Computed values

With PET-OMAD-S+D3(BJ) (machine-learned potential), we obtain for the (101̄0) face of cinnabar (HgS) (P3₂21) (d_slab = 4.8 Å) (remark: doubtful: a label or description may not fit the structure that was computed) a surface energy of 0.74 J/m2. With DFT-PBEsol, we obtain for ordered Sr₀.₅Ca₀.₅H₂(010) surface (Pmc2₁) (d_slab = 13.9 Å) a surface energy of 0.70 J/m2. With PET-OMat-S (machine-learned potential), we obtain for intermetallic TiNbRu₂(110) surface (Fm3̄m) (d_slab = 8.7 Å) a surface energy of 2.07 J/m2. Calculations on BAlSb₂(112̄0) surface (R3m) (d_slab = 6.1 Å) with DFT (LDA) yield a surface energy of 0.57 J/m2.